Ca2Pd6Si(0001) [R-3m, #166], 5.0 Å thick film by HISS → density of electronic states g(E) within roughly 0.2 eV on either side of the Fermi level 0.209 states/eV per atom
TaAu5(110) [C2/m, #12], 8.3 Å thick film by r2SCAN+D3(BJ)-ATM → density of electronic states g(E) within roughly 0.2 eV on either side of the Fermi level 0.480 states/eV per atom
B7P2As3Sb2 [R3m, #160], substitutional Ni impurity at the B site (next to 1 As and 3 P), 1/28 substitution by DD-r2SCANH (remark: doubtful: the moment doesn't fit the electron count, so bands are partly filled on this k-mesh) → computed largest E_g near the Fermi energy 0.256 eV, computed highest occupied to lowest unoccupied eigenvalue gap 0.000 eV, net magnetic moment of the simulation cell (spin only) 2 μB, maximum site-projected spin moment 0.838 μB
SnZnTe2 [P63mc, #186], two-dimensional crystal, number of layers: 3 by PBEsol+D3(BJ) → cleaving energy 0.7 J/m²
GeP, substitutional Si impurity at the P site in a sheet, 1/24 substitution by DFT-HSE06 (remark: doubtful: a missing or small moment may come from starting with too little spin, or none) → computed largest E_g near the Fermi energy 1.407 eV, computed highest occupied to lowest unoccupied eigenvalue gap 0.000 eV
Ir5Sn7 [I4mm], Sb substituting for Sn (site 2 of 3), 1 in 21 by DFT-HSE06 → density of electronic states g(E) within roughly 0.4 eV on either side of the Fermi level 0.259 states/eV per atom
V2Ga3Si [Fdd2, #43] by DFT-PBEsol → density of electronic states g(E) within roughly 0.4 eV on either side of the Fermi level 0.714 states/eV per atom
HfTi4NbN6 [Pm, #6], neutral N-site vacancy (next to 1 Nb and 5 Ti), cell size N_atoms = 24 by r2SCAN+SOC → density of electronic states g(E) within roughly 0.4 eV on either side of the Fermi level 0.412 states/eV per atom
La3P2(11-20) [R-3m, #166], 4.1 Å thick film by WC → WF 1.5 eV
MoNiAs [P-62m, #189] by PET-OMat-S (machine-learned potential) → compression modulus 194 GPa
MoNiCu2(110) [P4mm, #99], 7.3 Å thick film by DFT-r2SCAN → density of electronic states g(E) within roughly 0.2 eV on either side of the Fermi level 0.666 states/eV per atom
NaPd3Si2 [Imm2, #44], neutral Si-site vacancy (site 2 of 2), 36-atom supercell, referenced to the pure elements by DFT-PBEsol → energy of formation 2.3 eV
Ti4MnIr, slab cut parallel to the (110) plane, ca. 8 Å thick, outermost iridium exchanged for cobalt by HISS → computed VBM–CBM gap 0.0 eV
Hf7ZrFe2Ni2As4 [Cm, #8] by DFT-HSE06 (remark: doubtful: it includes the strain energy of another functional's geometry) → ΔE_f -0.6 eV atom⁻¹
La3NiIn5 [P31m, #157], substitutional Sn impurity at the In site (9-fold site), 1/15 substitution by DFT-r2SCAN → unit-cell edge length a 7.716 angstrom, lattice parameter c 4.638 angstrom, doped-site bond distance d_avg, averaged over the 9 nearest neighbours 3.246 angstrom, ΔV/V (per-atom volumes) 0.173 %
WTiSi3C5 [P3m1, #156] by DFT-r2SCAN → unit-cell edge length a 3.129 angstrom, lattice parameter c 13.46 angstrom